First-principles data

* 4H-silicon carbide, (Si_C + O_i) complex, 4H, charge state -1, S = 1/2, hexagonal C site, approximately Cs symmetry: r2SCAN on HSE06 geometries (remark: this charge is never the stable one) net spin on all the C atoms 0.21 electrons, net spin on all the O atoms 0.14 electrons, net spin on all the Si atoms 0.65 electrons
* cubic diamond (carbon), point defect S_C, S = 1/2 center, net charge +1, symmetry ~C3v: PBEsol on HSE06 geometries net spin on all the C atoms 0.67 electrons, net spin on all the S atoms 0.34 electrons